First-principles data

Task: estimate the HISS result for Co2Pt7 [P-31m].
Answer: net magnetization 0.87 Bohr magnetons per atom

Q: What does DFT-HSE06 give for Co4Fe3Ni [P-4m2] (at 6 GPa)?
A: The net magnetization is 2.05 Bohr magnetons per atom.

Q: What does DFT-PBEsol give for UAu2 [Cmmm, #65] (+2% biaxial strain in the (001) plane)?
A: The net magnetization is 0.00 Bohr magnetons per atom.

Task: estimate the WC result for RuTiTaO6 [P42nm, #102].
Answer: net magnetization 0.11 Bohr magnetons per atom

Q: What does DFT-HSE06 give for layered perovskite Sr2VO4 (+1.5% biaxial strain in the (001) plane)?
A: The net magnetization is 0.14 Bohr magnetons per atom.

Task: estimate the DFT-HSE06 result for Mg2Mn2S3Se [R3m] (on the lattice of Mg2Cd2S3Se).
Answer: net magnetization 1.25 Bohr magnetons per atom

Q: What does DFT-HSE06 give for CsNiBr3 [P63/mmc]?
A: The net magnetization is 0.40 Bohr magnetons per atom.

Task: estimate the AM05 result for UAl2 [Fd-3m, #227].
Answer: net magnetization 0.69 Bohr magnetons per atom